Compound & System & Functional & Remark & Result \\
\hline
amorphous-phase GeS2 & one CH4 molecule, min.-energy site, 1 cell, d(center–nearest atom) = 3.81 Å in pristine glass, min. contact d(H···S) = 3.12 Å & r²SCAN on r²SCAN+rVV10 geometries & not checked against measurements; a learned potential made the glass & solution energy (from the free gas, negative if bound) -0.12 eV \\
bare Cu(111) & surface Cu atom (bonded to 9 Cu, and to Si of the adsorbate; level with the adsorbate-free surface's top heavy atom) beside reacted SiH2Br2 (split into BrH2Si (on Cu) and Br (on Cu)), coverage 1.14 per nm² & r²SCAN+rVV10 & other products may be lower & shortest bond length Cu-Cu 2.49 Å; longest bond length Cu-Cu 2.57 Å; bond length Cu-Si (to the adsorbate) 2.31 Å \\
reaction cyclo[C(CH)CCHCHCH]* → cyclo[CCCHCHCH]* + CH* on Si-terminated ZrSi2(021) (axes c < a < b) & - & rev-vdW-DF2 & this method missed its lab check; a much lower path may exist & activation barrier from the adsorbed reactant 1.98 eV \\
Sn at the coincidence interface of Ru(0001) with bcc Ta(110) & one solute atom per 0.76 nm², matched at 6:5 surface cells, rotated by 19.5°, Ta strained by 0.2% and -1.8% & DFT (PBEsol) & the same calculation in r2SCAN missed its lab check; an idealized interface, with no sites tried inside the Ta; the conductor would break within itself first & Rice-Wang change in the work of separation per solute atom (negative if embrittling) (solute on the Ru fracture surface) -2.09 eV \\
amorphous InGaZnO4 (cooled at 270 K/ps) & Zn atom (bonded to 4 O; 3.86 Å from the defect) at an O vacancy holding one H (charge -1; as H on metal; the missing O was bonded to 1 In, 1 Ga and 2 Zn; nearest metals Ga at 1.7 Å, Zn at 1.9 Å, In at 2.1 Å, Zn at 2.2 Å and Zn at 3.4 Å) & r2SCAN meta-GGA & not checked against measurements; a learned potential made the glass; metals trap two of the electrons, and in HSE06 such forms are almost never as stable as charge +1; without the cell's charged background, about 0.2 eV higher per unit of positive charge; with the core hole its sign may differ & initial-state Zn 1s binding-energy shift (relative to its element's mean in the defect-free film) -0.18 eV; initial-state Zn 1s binding-energy shift (relative to the same atom without the defect) -0.11 eV \\
SiCl4 adsorbed on silicon-terminated NiSi2(111) after deposition of 13.0 at./nm² of silicon & lateral cell area: 1.15 nm² & r²SCAN+rVV10//rev-vdW-DF2 & the same calculation in rev-vdW-DF2 missed its lab check on clean surfaces & adsorption energy (negative if bound) -0.46 eV; change in adsorption energy from the clean surface (positive if weaker) -0.04 eV \\
a-Al2O3/a-SiO2 stack & O vacancy with added 2 H (charge +4; 2.0 Å into the amorphous Al2O3 from the interface; nearest its centre are O at 1.2 Å, H at 1.7 Å and Al at 1.8 Å) in a stack & PBEsol on HSE06 geometries & atoms' shifts narrowly missed their lab check; one small model of the interface; includes a wider rearrangement of the stack; an unsure alignment; atoms move off their sites; the passivant doesn't stay bonded at the defect & initial-state O 1s binding-energy shift caused by the defect (one atom 2.7 Å from the defect's centre) 2.14 eV; initial-state O 1s binding-energy shift caused by the defect (one atom 3.0 Å from the defect's centre) 3.64 eV; initial-state Al 2p binding-energy shift caused by the defect (one atom 3.1 Å from the defect's centre) 3.45 eV; initial-state O 1s binding-energy shift caused by the defect (one atom 3.3 Å from the defect's centre) 2.49 eV; initial-state Al 2p binding-energy shift caused by the defect (one atom 3.3 Å from the defect's centre) 1.99 eV; initial-state Si 2p binding-energy shift caused by the defect (one atom 3.3 Å from the defect's centre) 3.19 eV \\
hydroxylated monoclinic ZrO2(-111), with 2.3 terminal OH, 2.3 bridging OH and 2.3 H2O per nm² & reaction O-H* + AlCl3 → O-AlCl2* + HCl (first ligand exchange), lateral cell size 1.33 nm² & r²SCAN+rVV10 & not checked against measurements; includes a rearrangement of the surface & adsorption energy before reaction (negative if bound) -3.46 eV \\